Simulation summary

trigonal Ga3AsSb2 (P3m1, No. 156), Ge_Sb (site 1 of 2), under +3% of biaxial strain in the (0001) plane ({111} on the underlying cubic axes), 1 in 8 by DFT-LDA -> density of electronic states g(E) within roughly 0.4 eV on either side of the Fermi level 0.155 states/eV per atom